Calculations on a Cr atom occupying a Sc lattice site (Cr(Sc)) in orthorhombic ScSbTe3 [Pnma] with r²SCAN+rVV10 with HSE06 band edges yield a ZPL for capture of a valence-band hole (initial charge state -1) of 0.99 eV, a Franck–Condon shift for hole capture at charge -1 of 0.25 eV, a ⟨ħω⟩ (h⁺ capture, initial q = -1) of 12 meV, a lower bound on the HR factor for hole capture at charge -1 of 20.2, a classical barrier for nonradiative hole capture in charge state -1 of 0.56 eV and a photoluminescence peak energy for radiative recombination of a valence-band hole with the defect in charge state -1 of 0.74 eV. With r²SCAN+rVV10, we obtain for Ta2NiS4 [P-3m1] a first-neighbor distance r(Ni–S) of 2.38 angstrom and a first-neighbor distance r(Ta–S) of 2.46 angstrom. Calculations on a Ho atom occupying a Ti lattice site (Ho(Ti)) in monoclinic titanium pyroarsenate [C2/c] with r²SCAN with HSE06 band edges (remark: further charges may be stable) yield a zero-phonon line (ZPL) for electron capture at q = 0 of 3.42 eV, a Franck-Condon shift dFC for capture of an electron by a center of charge 0 of 1.51 eV, a mean phonon energy of the q → q − 1 electron-capture transition with q = 0 of 52 meV, a lower-bound Huang-Rhys factor for capture of an electron by the defect with charge 0 of 28.9, a classical activation energy for non-radiative electron capture by a centre of charge 0 of 0.61 eV and a PL peak position for radiative electron capture by the 0 charge state of 1.91 eV. Calculations on the (010) surface of Ca2PtRhO6 [C2/m] (ending in Ca2PtRhO6 over Ca2PtRhO6, from the bulk band edges) with r²SCAN yield an EA of 4.28 eV. Calculations on a cubic Cr4GeTe8(110) slab [F-43m] (top layer CrTe2, then Cr2GeTe4) with r²SCAN+rVV10 yield an E_surf of 0.68 J m⁻². Calculations on the (21-30) surface of MgZn7O8 [P3m1] (ending in Zn2O2 over Zn2O2 and Zn2O2, from the bulk band edges) with r²SCAN yield an E_vac − E_VBM of 6.29 eV. Calculations on a rhombohedral AuNi3Si6(10-11) slab [R-3m] (top layer half a layer of Ni, then Si, Si, Si, Ni and Au) with r²SCAN yield a vertical relaxation of surface nickel (negative towards the centre of the slab) of -0.17 angstrom. Calculations on a neutral Ni vacancy (V(Ni)) in hexagonal Ni12Hf2P7 [P-6] (3k site at (0.54, 0.11, 0.5), Ni-rich conditions) with r²SCAN yield a formation energy E_f of 0.48 eV. With r²SCAN+rVV10, we obtain for the (001) surface of BaSb2 [P21/m] (ending in Ba over Sb) an electron work function of 2.09 eV. Calculations on the N-C pair (N(Si)–C(i)) in silicon with r²SCAN yield a (+1/0) level relative to the valence band maximum of 0.16 eV and a (0/−1) level relative to the valence band maximum of 0.71 eV. In the lab, Sb2Se3 (Pnma) shows an electron affinity of 4.15 eV. With HSE, we obtain for the (021) surface of Sb2Se3 [P21/c] (ending in 2 Se over Sb, from the bulk band edges) an EA of 4.61 eV. Calculations on a rhombohedral Ni2GeB2O6(01-15) slab [R-3] (top layer O, then NiBO2) with r²SCAN+U+rVV10 yield a Ni magnetic moment (topmost sites, within atomic spheres) of 1.62 Bohr magnetons. Calculations on trigonal Sn2Ag2Ca3P4 [P-3m1] with r²SCAN+rVV10 yield a calculated monolayer bandgap Eg of 0.00 eV. Calculations on a tetragonal GeVO4(100) slab [I4_1md] (top layer O, then GeVO2, from the bulk band edges) with HSE yield an E_vac − E_VBM of 7.84 eV. With r²SCAN with HSE06 band edges, we obtain for a N atom occupying an O lattice site (N(O)) in triclinic HfNa2Si2O7 [P-1] (atomic position 2i: 0.22, 0.61, 0.83) (remark: further charges may be stable) a (0/−1) level relative to the valence band maximum of 2.37 eV and a (0/−1) level's depth below the conduction band minimum of 4.11 eV. With r²SCAN+rVV10, we obtain for Ni2MnTe3 [P21/m] a vertical distance between the top and bottom atoms of a layer of 3.63 angstrom, an interlayer d-spacing of the bulk of 6.57 angstrom and a shortest distance between atoms in adjacent layers of 3.78 angstrom.